Task: estimate the r²SCAN result for Rb2Mg(CO3)2 [#166].
Answer: bulk modulus K 55 GPa